DFT results

r²SCAN run on monoclinic gallia, S_O-Be_Ga pair, charge -1, at a 4-fold site of Ga and a 3-fold site of O, Cs symmetry finished: ⟨d(Be–O)⟩ over 3 O neighbors of the defect Be = 1.640 Å, net integrated spin magnetization = 0 μ_B